Simulation summary

Q: What does GGA-PBEsol give for a neutral Xe interstitial in EuNiGe3 [I4mm] (25-atom cell)?
A: The maximum displacement of a host atom from its unrelaxed position is 2.900 angstrom.

Q: What does r²SCAN give for Y_i⁰ in Y6ScGaN8 [No. 166] (48-site supercell) (remark: doubtful: the result may have an error that comes from the set-up or the analysis)?
A: The maximum displacement of a host atom from its unrelaxed position is 2.159 angstrom.

Task: estimate the r²SCAN result for O_i⁰ in MgV2O6 [No. 12] (27-site supercell).
Answer: maximum displacement of a host atom from its unrelaxed position 0.825 angstrom

Task: estimate the r²SCAN result for V_O⁰ (site 3 of 8) in BaSr3Zr4O12 [No. 6] (40-site supercell).
Answer: maximum displacement of a host atom from its unrelaxed position 0.093 angstrom

Q: What does r²SCAN give for H_i⁰ in MgAu6Ag [No. 187] (24-site supercell)?
A: The maximum displacement of a host atom from its unrelaxed position is 0.147 angstrom.

Task: estimate the HSE06 result for F_i⁰ in CsNaPbF6 [No. 149] (27-site supercell).
Answer: maximum displacement of a host atom from its unrelaxed position 1.101 angstrom

Q: What does r²SCAN give for Te_i⁰ in Y8Te [No. 189] (27-site supercell)?
A: The maximum displacement of a host atom from its unrelaxed position is 0.386 angstrom.

Q: What does r²SCAN give for Se_i⁰ in FeCo2NiSe6 [No. 146] (30-site supercell)?
A: The maximum displacement of a host atom from its unrelaxed position is 1.133 angstrom.